Calculated properties

TaGe2 [P6222, No. 180]; OFR2; density of states within about 0.4 eV of the Fermi energy 0.311 states/eV per atom
Ti3HfN2 [Imma, No. 74]; HSE12+SOC; density of states within about 0.4 eV of the Fermi energy 0.305 states/eV per atom
In4NSb2As [Pm, No. 6]; PBEsol; density of states within about 0.4 eV of the Fermi energy 0.146 states/eV per atom; G_VRH 23.04 GPa; aggregate Young's modulus Y (VRH) 60.67 GPa; highest zone-center phonon frequency of the computed cell 469.6 1/cm; mixing energy relative to In4NSb3 and In4NAs3 in the Pmm2 structure -1.497 meV/atom; VRH Poisson's ratio 0.317
NiInO2 [C2/m, No. 12]; PBEsol; density of states within about 0.4 eV of the Fermi energy 0.530 states/eV per atom; spin polarisation of the electronic states near the Fermi level 52.73 %; highest zone-center phonon frequency of the computed cell 505.3 1/cm
Al3GaLa [Fmm2, No. 42]; HISS; density of states within about 0.4 eV of the Fermi energy 0.385 states/eV per atom
MoW2NbSi8 [Cmmm, No. 65]; r2SCAN; density of states within about 0.4 eV of the Fermi energy 0.202 states/eV per atom
Y2ScPt6Pd3 [C2/m], +1.5% biaxial strain in the (010) plane; r2SCAN+SOC; density of states within about 0.4 eV of the Fermi energy 0.672 states/eV per atom; strain energy Es 7.000 meV/atom; average of the two in-plane principal stresses (tension taken as positive) 4.429 GPa
Ir3Mn [P4/mmm, No. 123], under biaxial strain of +1.5% in the (110) plane; r2SCAN (remark: not the ground state); density of states within about 0.4 eV of the Fermi energy 0.952 states/eV per atom; highest zone-center phonon frequency of the computed cell 231.0 1/cm; largest single-site spin moment (m_max) 3.555 μ_B; strain energy Es 11.39 meV/atom; average of the two in-plane principal stresses (tension taken as positive) 8.469 GPa
Pt3PdNb2Ti6 [I4mm, No. 107]; r2SCAN; density of states within about 0.4 eV of the Fermi energy 1.081 states/eV per atom; highest zone-center phonon frequency of the computed cell 287.6 1/cm
Ga2Sb [P63/mmc, No. 194]; rev-vdW-DF2; density of states within about 0.4 eV of the Fermi energy 0.392 states/eV per atom; highest zone-center phonon frequency of the computed cell 133.4 1/cm
Ga7NAs6 [R3m, No. 160], keeping the In7NAs6 lattice; PBEsol; density of states within about 0.4 eV of the Fermi energy 0.124 states/eV per atom
1T-WS2; LDA; density of states within about 0.4 eV of the Fermi energy 0.415 states/eV per atom
Al8Zr3Y [P3m1, No. 156]; r2SCAN; density of states within about 0.4 eV of the Fermi energy 0.388 states/eV per atom
cubic NbBaO3; PBEsol; density of states within about 0.4 eV of the Fermi energy 0.245 states/eV per atom
Nb2Rh2In [I4/mmm]; HSE06 (remark: doubtful: it relaxed to a cell whose proportions differ from the given one's by over 8%); density of states within about 0.4 eV of the Fermi energy 0.486 states/eV per atom; highest zone-center phonon frequency of the computed cell 277.2 1/cm
Ag2Y3La [P4/mmm, No. 123]; LDA; density of states within about 0.4 eV of the Fermi energy 1.073 states/eV per atom